Simulation summary

We ran PET-MAD-S 1.6+D3(BJ) (machine-learned potential) on At2 La2 S1 Se1 (Cm) and found that its volume is 37.5 Å³/atom.